Computed values

compound  symmetry  case  method  formation enthalpy [eV atom⁻¹]  measured
Mo₂Se₅  C2/m, no. 12  -  r2SCAN+rVV10  -0.63  -
Mg₅ZnTi₄V₂N₁₂  C2/m, no. 12  -  r2SCAN  -1.32  -
BaZn4O5  P1  -  r2SCAN  -1.84  -
SrAg₂F₄  I4/mmm, no. 139  -  r2SCAN+rVV10  -2.46  -
Hf₂NbFe  P4/nmm, no. 129  -  r2SCAN  0.02  -
TiNb₂MoAs₄  Pm, no. 6  -  r2SCAN  -0.69  -
Au₂Ga₂SiO₄  P-1, no. 2  spin-unpolarized  r2SCAN  -1.65  -
Bi₂WTe₅  C2, no. 5  -  r2SCAN+rVV10  -0.15  -
Bi2ZnTiO6  P1  -  r2SCAN+D4  -1.94  -
ZrTiMoMn₃  P6₃mc, no. 186  -  r2SCAN  -0.09  -
LaYSiS₅  P2₁/c, no. 14  -  r2SCAN+rVV10  -1.89  -
Zr₂W₃B₃  P2₁/m, no. 11  -  r2SCAN  -0.54  -
ZnCoO₂  Pna2₁, no. 33  -  r2SCAN+U  -1.47  -
CuWNO6  P21/c  -  r2SCAN+rVV10  -1.26  -
AuScO  Pbam, no. 55  -  r2SCAN  -2.36  -
Cd₃InCr₈AsSe₃S₁₂  Pm, no. 6  -  r2SCAN  -0.91  -
MgAl₂Se₄  C2/m, no. 12  -  r2SCAN  -1.08  -
Zr₃MoN₅  P-1, no. 2  -  HSE06  -1.39  -
tristrontium diarsenide (Sr₃As₂)  Cmcm, no. 63  spin-unpolarized  r2SCAN  -1.30  Sr3As2 (phase not stated): formation enthalpy = -147.3 kcal/mol, or -1.278 eV/atom (298 K)
Bi2ZrO5  P2  -  r2SCAN+rVV10  -2.23  -
MgSi₅  P2₁/m, no. 11  -  r2SCAN  0.02  -
Zn₃TiO₅  Pmn2₁, no. 31  -  r2SCAN  -2.18  -
ZrNbMoS₅  Pc, no. 7  -  r2SCAN+rVV10  -1.38  -
CuIrO3  P21212  -  r2SCAN  -0.71  -
Ru3Se5F2  Pmma  -  r2SCAN+rVV10  -0.64  -
La₂FeRhTe₆  P2₁/m, no. 11  -  r2SCAN+rVV10  -1.05  -
SrCrTiO6  P-1  -  r2SCAN  -2.76  -
Zr₃Be₄Si₂  P-62m, no. 189  -  r2SCAN  -0.61  -
EuPtTiTe₅  Cmmm, no. 65  -  r2SCAN  -0.66  -
TiSbCO₅  C2/m, no. 12  -  r2SCAN+U+rVV10  -2.03  -
HfAuIn  F-43m, no. 216  -  r2SCAN  -0.52  -
Cr4Sb2P3  Pmn21  -  r2SCAN+rVV10  -0.34  -